Ba2Pd6AlSb (R-3m), (11-20) surface, 13.7 Å film | r²SCAN (remark: doubtful: the cells may differ in a second way, such as a distortion that only some of them made, so their differences needn't come from the stated change) | distance between the film's outermost nuclei: 12.59 Å
orthorhombic In2Al3P3S3 (Pmm2, No. 25) | LDA | theoretical band gap: 1.20 eV
orthorhombic Sn2SSe3 (Pmn2_1, No. 31) | MGGAC (remark: doubtful) | mean electron mass: 0.39 m_e
Al5P2AsSb2 (Imm2) | MN12-SX | theoretical band gap: 1.38 eV
monoclinic In8Te4Se3S (Pm, No. 6), neutral In vacancy (site 6 of 8), 32-atom cell | HSE06+D3(BJ) | theoretical widest gap near the Fermi level: 0.671 eV | theoretical gap between filled and empty levels: 0.000 eV
tetragonal LaAuAgGe2(100) slab (I-4m2, No. 119), 4.4 Å film | r²SCAN+SOC (remark: doubtful: it includes the strain energy of another functional's geometry) | surface energy: 1.07 J/m2
cubic NaBi2 (Fd-3m, No. 227), Sn on the Bi site, 1 in 16 | PBEsol (remark: doubtful) | density of states within about 0.4 eV of the Fermi level: 0.293 states/eV per atom
gold dialuminide, (311) film, about 13 Å thick | HSE06 | work function: 4.65 eV
monoclinic Fe5Co7Pt2 (C2/m, No. 12), neutral antisite Pt on the Fe sublattice (next to 8 Co), 28-atom cell | PBEsol (remark: doubtful: it relaxed to a cell whose proportions differ from the given one's by over 8%) | density of states within about 0.4 eV of the Fermi level: 0.974 states/eV per atom | spin polarisation near the Fermi level: -53.55 % | net spin moment of the cell: 49.56 μB | largest spin moment on one atom: 2.773 μB
orthorhombic BaTeS3 (Pnma, No. 62) | AM05 | theoretical widest gap near the Fermi level: 1.899 eV | theoretical gap between filled and empty levels: 1.899 eV
orthorhombic FeNiSnO4 (Imma, No. 74), Bi on the Fe site, 1 in 4 | r²SCAN+rVV10 (remark: doubtful: the average over energy may be far from the value at the Fermi level itself, and can even change the other way) | density of states within about 0.4 eV of the Fermi level: 0.162 states/eV per atom
trigonal K6O2Se(11-20) slab (P-31m, No. 162), 3.4 Å film | r²SCAN | surface energy: 0.26 J/m2
tetragonal ScPt2Si2 (P4/nmm, No. 129), Sn on the Si site (4-fold site), 1 in 16 | HISS | density of states within about 0.4 eV of the Fermi level: 0.299 states/eV per atom
orthorhombic ZrRuAl (Cmcm, No. 63) | PBEsol | energy of formation: -0.61 eV/atom
pyrite platinum dinitride | r²SCAN | theoretical widest gap near the Fermi level: 1.661 eV | theoretical gap between filled and empty levels: 1.661 eV
cubic Mn2RhGa (F-43m, No. 216), Sn on the Ga site, 1 in 8 | r²SCAN (remark: not the ground state; doubtful) | substitution energy: 0.54 eV
tetragonal MgLa2Pt3Sn4 (P-4m2, No. 115) | r²SCAN | density of states within about 0.4 eV of the Fermi level: 0.373 states/eV per atom
monoclinic W3MoS7Se (Pm, No. 6), sheet, 1 layer | HSE06@PBE (remark: doubtful) | ionization energy: 5.74 eV
orthorhombic Zr4CO (Pnc2, No. 30), neutral Zr vacancy (next to 1 C and 2 O), 24-atom cell, from the pure elements | HSE06 (remark: doubtful: it includes the strain energy of another functional's geometry) | defect formation energy: 3.30 eV
tetragonal Y5BSe4 (I4/m, No. 87), neutral antisite Se on the B sublattice, 40-atom cell, from the pure elements | HSE06 (remark: doubtful: it includes the strain energy of another functional's geometry) | defect formation energy: -2.72 eV
monoclinic scandium oxyiodide (C2/m, No. 12), sheet, 1 layer | rVV10 | hole mass (harmonic mean over directions): 0.474 m_e
fluorite calcium difluoride, Nb on the Ca site, 1 in 8 | HSE06 | theoretical widest gap near the Fermi level: 6.652 eV | theoretical gap between filled and empty levels: 1.260 eV | net spin moment of the cell: 1 μB | largest spin moment on one atom: 0.789 μB; vs measured: undoped CaF2 (Fm-3m): band gap = 12.1 eV
rhombohedral Pb3CdSe3Te (R3m, No. 160), neutral antisite Pb on the Te sublattice, 32-atom cell | TPSS (remark: doubtful: the moment doesn't fit the electron count, so bands are partly filled on this k-mesh) | net spin moment of the cell: 1.552 μB | largest spin moment on one atom: 0.285 μB
tetragonal SrRhCoAs2(100) slab (I-4m2, No. 119), 7.8 Å film | r²SCAN (remark: doubtful: it includes the strain energy of another functional's geometry) | surface energy: 0.92 J/m2